Computed values

La3O4I (P4/mmm, No. 123) | r2SCAN meta-GGA | net magnetic moment μ: 0.00 Bohr magnetons per atom